First-principles data

Formula & Symmetry & System & measured & Theory & Remark & Result \\
\hline
Y$_{2}$CaTe$_{4}$ & P2/m & - & - & DFT-HSE06 & - & calculated band-gap energy 1.29 eV \\
In4SbTe3 & I4/mmm & - & - & r²SCAN+rVV10 & - & K$_{0}$ 53 GPa \\
Ni$_{2}$Y$_{7}$Te$_{2}$ & Imm2 & - & - & DFT-r2SCAN & the magnetic order is undecided & magnetic moment 0.08 μB per atom \\
scandium monosilicate (Sc$_{2}$SiO$_{5}$) & C2/c & temperature: 300 & Sc2SiO5 (monoclinic C2/c): thermal conductivity = 7.5 W/(m K) (single crystal, 303 K, undoped) & DFT-r2SCAN & - & r2SCAN-BTE phonon thermal conductivity at 300 K, maximised over all directions 12.83 W/m-K; direction-averaged phonon thermal conductivity of the isotopically pure crystal at 300 K from the Boltzmann transport equation with r2SCAN 11.65 W/m-K; four-phonon contribution to the total scattering rate of heat-carrying phonons at 300 K (BTE, r2SCAN) 2.9 %; thermal-conductivity-weighted median phonon mean free path at 300 K from r2SCAN BTE calculations 84.0 nm; κ$_{lat}$ along the a axis at 300 K from the phonon Boltzmann equation in r2SCAN 11.32 W/m-K; b-axis κ$_{l}$ at T = 300 K obtained by solving the BTE with the r²SCAN functional 11.24 W/m-K \\
rock-salt PaAs & - & - & - & DFT-r2SCAN & - & cell volume per atom 24.2 A^3/atom \\
Ga7BN8 & Cm & (021) surface & - & DFT-r2SCAN & - & surface formation energy 1.65 J/m2 \\
Al$_{2}$Ge$_{2}$O$_{7}$ & C2/c & temperature: 300 & - & Boltzmann equation in the hybrid HSE06 & - & average κ$_{L}$ at 300 K (HSE06, BTE) 12.92 W/m-K; HSE06-BTE phonon thermal conductivity at 300 K, minimised over all directions 12.29 W/m-K; HSE06 Boltzmann-transport lattice thermal conductivity anisotropy (highest/lowest direction) at 300 K 1.08; mean ratio of phonon linewidth to phonon frequency at 300 K from the Boltzmann equation with HSE06 force constants 1.22 %; ratio of coherences' conductivity κ$_{C}$ to total lattice thermal conductivity at 300 K (Boltzmann equation, HSE06) 4.31 % \\
Bi$_{4}$AsTe$_{7}$ & P-3m1 & - & - & DFT-r2SCAN & - & bandwidth of hyperbolic dispersion 0.00 eV; CIELAB chroma C*$_{ab}$ 2; CIELAB lightness 91; colour coordinate a* 0.00; CIELAB yellow-blue coordinate b* -2; minimum principal-axis plasma energy ħω_p,min 1.26 eV \\
MnBiCsCl$_{6}$ & P312 & (2-1-12) surface plane & - & r²SCAN+U+rVV10 & perhaps lowered by a distortion & surface formation energy 0.21 J/m2 \\
Sc$_{3}$BO$_{6}$ & Cmc2$_{1}$ & - & - & DFT-r2SCAN & - & volumetric mass density 3.98 g/cm³; energy relative to competing phases 56 meV/atom; cohesive energy (E$_{coh}$) 7.04 eV per atom \\
Na$_{5}$SiAs$_{3}$ & P2$_{1}$/c & - & - & strained cells' stresses (r²SCAN) & - & P-wave modulus (AMSET input) 52 GPa \\
In$_{3}$CuP$_{2}$S$_{2}$ & P-4m2 & - & - & DFT-r2SCAN & - & volumetric mass density 4.73 g/cm³; energy relative to competing phases 15 meV/atom; cohesive energy (E$_{coh}$) 3.47 eV per atom \\
Sn$_{5}$Te$_{6}$ & R-3m & - & - & Boltzmann equation in the hybrid HSE06+D3 & without scattering by electrons; metallic, and in good metals electrons carry most of the heat; the lattice part leaves out scattering by electrons, so may be too high & charge-carrier thermal conductivity LσT at 300 K calculated with r²SCAN 6.70 W/m-K; Tr(κ$_{ph}$)/3 at 300 K at the HSE06 level 2.6 W/m-K \\
LaNiSi2 & Cmcm & (111) surface, no spin & - & DFT-PBEsol & - & surface formation energy 1.49 J/m2 \\
Zn$_{2}$Ta$_{3}$N & P4$_{1}$32 & - & - & DFT-r2SCAN & - & shear modulus μ 133 GPa; Young's modulus (Y) 334 GPa \\
orthorhombic Tb$_2$TiO$_5$ & - & - & - & r²SCANh & - & volumetric mass density 6.87 g/cm³; energy relative to competing phases -22 meV/atom \\